DFT results

formula  symmetry  case  method  calculated smallest direct gap [eV]
orthorhombic MgPSbSn  I2₁2₁2₁, #24  -  HSE  1.060
rhombohedral CSY₂  R3m, #160  (112̄0) plane strained biaxially by -2.25%  r²SCAN  0.566